First-principles data

the reaction MoO2Cl2* → MoO2Cl* + Cl* on Si-terminated tetragonal MoSi2(112) precovered with 7.3 O per nm² (1.24 nm² cell) was studied in harmonic transition-state theory on r2SCAN+rVV10//rev-vdW-DF2 (remark: the same calculation in rev-vdW-DF2 missed its lab check on clean surfaces' barriers; the surface itself rearranges; an adsorbed state may be short-lived; it may split as it lands; the layer has a lower arrangement that the search missed; may include a further rebuilding of the surface; may be too fast, as any rise to the separated fragments isn't counted), where its log10 of the rate constant of the forward reaction in s⁻¹ at 200 °C equals 10.3, its log10 of the rate constant of the forward reaction in s⁻¹ at 300 °C equals 10.7 and its log10 of the rate constant of the forward reaction in s⁻¹ at 400 °C equals 11.0. dissociation of adsorbed SiN(CH$_{3}$)$_{2}$ into adsorbed N(CH$_{3}$)$_{2}$ and an adsorbed Si atom on Si-terminated NiSi$_{2}$(111) was studied in harmonic transition-state theory on RPBE//rev-vdW-DF2, where its log10 of the rate constant of the forward reaction in s⁻¹ at 200 °C equals 7.3, its log10 of the rate constant of the forward reaction in s⁻¹ at 300 °C equals 8.3, its log10 of the rate constant of the forward reaction in s⁻¹ at 400 °C equals 9.1 and its lg(k$_{rev}$/s⁻¹) at 300 °C, site-normalised, unit coverages equals 4.5. Within harmonic transition-state theory on RPBE//rev-vdW-DF2, the reaction Al(C$_{2}$H$_{5}$)F* → AlF* + C$_{2}$H$_{5}$* on Al-terminated γ-TiAl(110) is found to have a log10 of the rate constant of the forward reaction in s⁻¹ at 200 °C of 7.2, a log10 of the rate constant of the forward reaction in s⁻¹ at 300 °C of 8.2, a log10 of the rate constant of the forward reaction in s⁻¹ at 400 °C of 8.9 and a lg(k$_{rev}$/s⁻¹) at 300 °C, site-normalised, unit coverages of 11.4. the reaction Rh(EtCp)* → Rh(cyclo[C(CHCH3)CHCHCHCH])* + H* on Rh(111) precovered with 4.0 N per nm² (1.01 nm² cell) was studied in harmonic transition-state theory on rev-vdW-DF2 (remark: this method missed its lab check on clean surfaces' barriers), where its log10 of the rate constant of the forward reaction in s⁻¹ at 200 °C equals 3.1, its log10 of the rate constant of the forward reaction in s⁻¹ at 300 °C equals 4.7, its log10 of the rate constant of the forward reaction in s⁻¹ at 400 °C equals 5.9 and its lg(k$_{rev}$/s⁻¹) at 300 °C, site-normalised, unit coverages equals 7.8. Within harmonic transition-state theory on rev-vdW-DF2, scission of surface-bound CHCCHCCH into surface-bound CHCCH and CHC on Mo(321) (remark: this method missed its lab check on barriers) is found to have a log10 of the rate constant of the forward reaction in s⁻¹ at 200 °C of 5.6, a log10 of the rate constant of the forward reaction in s⁻¹ at 300 °C of 6.9, a log10 of the rate constant of the forward reaction in s⁻¹ at 400 °C of 7.9 and a lg(k$_{rev}$/s⁻¹) at 300 °C, site-normalised, unit coverages of 0.9. Within harmonic transition-state theory on r2SCAN+rVV10//rev-vdW-DF2, the reaction Rh(CH3NC(CH2)NCH3)* → Rh* + CH3NC(CH2)NCH3* on Si-terminated MnP-type RhSi(011) (axes b < a < c) (remark: the same calculation in rev-vdW-DF2 missed its lab check on barriers; no saddle was found on the path) is found to have a log10 of the rate constant of the forward reaction in s⁻¹ at 200 °C of 0.9, a log10 of the rate constant of the forward reaction in s⁻¹ at 300 °C of 3.3, a log10 of the rate constant of the forward reaction in s⁻¹ at 400 °C of 5.0 and a lg(k$_{rev}$/s⁻¹) at 300 °C, site-normalised, unit coverages of 10.0. Within harmonic transition-state theory on rev-vdW-DF2, *RuHCl(CO)$_{3}$ + *H → *RuCl(CO)$_{3}$ + *H$_{2}$ on Ru(0001) (remark: this method missed its lab check on barriers; a ligand is bound by another atom than usual; only an estimate, as no saddle converged) is found to have a common logarithm of the rate constant of the forward reaction in s⁻¹ per site, at 200 °C and unit coverages of 5.6, a common logarithm of the rate constant of the forward reaction in s⁻¹ per site, at 300 °C and unit coverages of 7.3 and a common logarithm of the rate constant of the forward reaction in s⁻¹ per site, at 400 °C and unit coverages of 8.5. Within harmonic transition-state theory on r2SCAN+rVV10//rev-vdW-DF2, *CH$_{3}$C(CH$_{3}$)NC(CH$_{3}$)NC(CH$_{2}$)CH$_{2}$ → *CH$_{3}$C(CH$_{2}$)NC(CH$_{3}$)NC(CH$_{2}$)CH$_{2}$ + *H over Cu(111) (remark: the same calculation in rev-vdW-DF2 missed its lab check on barriers) is found to have a log10 of the rate constant of the forward reaction in s⁻¹ at 200 °C of 7.6, a log10 of the rate constant of the forward reaction in s⁻¹ at 300 °C of 8.4, a log10 of the rate constant of the forward reaction in s⁻¹ at 400 °C of 8.9 and a lg(k$_{rev}$/s⁻¹) at 300 °C, site-normalised, unit coverages of 6.9. the reaction SiH3Br* → SiH3* + Br* on Si-terminated NbSi2(10-12) was studied in harmonic transition-state theory on rev-vdW-DF2 (remark: this method missed its lab check on barriers; it probably has a faster way to split), where its log10 of the rate constant of the forward reaction in s⁻¹ at 200 °C equals 11.5, its log10 of the rate constant of the forward reaction in s⁻¹ at 300 °C equals 11.7, its log10 of the rate constant of the forward reaction in s⁻¹ at 400 °C equals 11.8, its lg(k$_{rev}$/s⁻¹) at 300 °C, site-normalised, unit coverages equals 5.3 and its log10 of the probability of reaction per surface impingement from the gas at 300 °C equals 0.0. Within harmonic transition-state theory on r2SCAN+rVV10//rev-vdW-DF2, *CH$_{2}$CHO + *O → *CHCHO + *OH on W(110) (remark: the same calculation in rev-vdW-DF2 missed its lab check on barriers) is found to have a common logarithm of the rate constant of the forward reaction in s⁻¹ per site, at 200 °C and unit coverages of -1.3, a common logarithm of the rate constant of the forward reaction in s⁻¹ per site, at 300 °C and unit coverages of 1.2, a common logarithm of the rate constant of the forward reaction in s⁻¹ per site, at 400 °C and unit coverages of 3.0 and a lg(k$_{rev}$/s⁻¹) at 300 °C, site-normalised, unit coverages of 7.0. Within harmonic transition-state theory on optB88-vdW//rev-vdW-DF2, IrH(PF$_{3}$)$_{4}$* → IrH(PF$_{3}$)$_{3}$* + PF$_{3}$* on Si-terminated IrSi(011) (lattice parameters b < a < c) (remark: the same calculation in rev-vdW-DF2 missed its lab check on barriers; no saddle, as the path falls straight to the products) is found to have a log10 of the rate constant of the forward reaction in s⁻¹ at 200 °C of 8.7, a log10 of the rate constant of the forward reaction in s⁻¹ at 300 °C of 9.4, a log10 of the rate constant of the forward reaction in s⁻¹ at 400 °C of 9.9, a lg(k$_{rev}$/s⁻¹) at 300 °C, site-normalised, unit coverages of -6.1 and a log10 of the probability of reaction per surface impingement from the gas at 300 °C of -0.2. *CH$_{3}$NHCH$_{2}$CH$_{2}$ → *CH$_{3}$NHCH$_{2}$CH + *H over Ni(111) was studied in harmonic transition-state theory on r2SCAN+rVV10//rev-vdW-DF2 (remark: the same calculation in rev-vdW-DF2 missed its lab check on barriers), where its log10 of the rate constant of the forward reaction in s⁻¹ at 200 °C equals 9.7, its log10 of the rate constant of the forward reaction in s⁻¹ at 300 °C equals 10.3, its log10 of the rate constant of the forward reaction in s⁻¹ at 400 °C equals 10.7 and its lg(k$_{rev}$/s⁻¹) at 300 °C, site-normalised, unit coverages equals 7.5. the reaction TiNI* + H* → TiN* + HI* on N/Ti-terminated TiN(100) was studied in harmonic transition-state theory on optB88-vdW//rev-vdW-DF2 (remark: the same calculation in rev-vdW-DF2 missed its lab check on barriers; no saddle, and the path may rise further), where its common logarithm of the rate constant of the forward reaction in s⁻¹ per site, at 200 °C and unit coverages equals -11.0, its common logarithm of the rate constant of the forward reaction in s⁻¹ per site, at 300 °C and unit coverages equals -6.6, its common logarithm of the rate constant of the forward reaction in s⁻¹ per site, at 400 °C and unit coverages equals -3.5 and its lg(k$_{rev}$/s⁻¹) at 300 °C, site-normalised, unit coverages equals 13.1. the MoO(NH)Cl$_{4}$(a) + H(a) → MoO(NH)Cl$_{3}$(a) + HCl(a) step on a β-Mo$_{2}$N(001) slab with both Mo and N in the terminating layer was studied in harmonic transition-state theory on rev-vdW-DF2 (remark: this method missed its lab check on barriers; a much lower path may exist; only an estimate, as no saddle converged; further bonds break past the saddle), where its common logarithm of the rate constant of the forward reaction in s⁻¹ per site, at 200 °C and unit coverages equals -12.1, its common logarithm of the rate constant of the forward reaction in s⁻¹ per site, at 300 °C and unit coverages equals -7.5, its common logarithm of the rate constant of the forward reaction in s⁻¹ per site, at 400 °C and unit coverages equals -4.4 and its lg(k$_{rev}$/s⁻¹) at 300 °C, site-normalised, unit coverages equals -13.1. Within harmonic transition-state theory on rev-vdW-DF2, the reaction COH* → OH* + C* on N-terminated ε-TaN(10-11) (remark: this method missed its lab check on barriers) is found to have a log10 of the rate constant of the forward reaction in s⁻¹ at 200 °C of 5.6, a log10 of the rate constant of the forward reaction in s⁻¹ at 300 °C of 6.9, a log10 of the rate constant of the forward reaction in s⁻¹ at 400 °C of 7.8 and a lg(k$_{rev}$/s⁻¹) at 300 °C, site-normalised, unit coverages of -4.5. Within harmonic transition-state theory on optB88-vdW//rev-vdW-DF2, the reaction SiH2OC(CF3)(CHC(CF3)(O))* → hfac* + SiH2* on Ir(211) (hfac: hexafluoroacetylacetonate) (remark: the same calculation in rev-vdW-DF2 missed its lab check on barriers; a pose with a barely broken bond is lower) is found to have a log10 of the rate constant of the forward reaction in s⁻¹ at 200 °C of 1.4, a log10 of the rate constant of the forward reaction in s⁻¹ at 300 °C of 3.5 and a log10 of the rate constant of the forward reaction in s⁻¹ at 400 °C of 4.9.